Formula & Symmetry & Case & Theory & Result \\
\hline
Fe2 Sn2 Y1 & #139 & same cell size and shape as YPd2Sn2 & PBEsol+DMFT & calculated bandgap 0.00 eV \\
Ga1 Ge1 P1 Se1 & #156 & - & rev-vdW-DF2 & elastic tensor component C33 26.64 GPa; elastic tensor component C44 13.82 GPa; isotropic Poisson ratio (VRH) 0.220 \\